First-principles data

Calculations on Magnéli phase V4O7 with Boltzmann equation in the hybrid HSE06 (remark: without scattering by spins) yield a lattice thermal conductivity anisotropy ratio κ_max/κ_min at 300 K (BTE, HSE06) of 1.34, a LTC in the most thermally resistive direction at 300 K from the phonon Boltzmann equation at the HSE06 level of 10.34 W/m·K and an average lattice thermal conductivity at 300 K (HSE06) of 12.06 W/m·K.